DFT results

## AsS [F-43m]
HSE06+D3(BJ) results
remark: doubtful: it includes the strain energy of another functional's geometry
energy relative to the C2/c structure: 856.2 meV/atom